We ran r2SCAN on the recoil ejection of AlF from the surface of F-modified α-Al2O3(0001) (O → 2 F, 7.3 nm⁻², from the bare surface) (kick along the outward surface normal applied to AlF as a unit, 1 Al-O and 2 Al-F surface bonds, Al 0.88 Å beneath the topmost atom, 1.37 nm² supercell, T = 0 K) and found that its mean Bader charge of the O bonded to it (before the kick) is -1.63 e.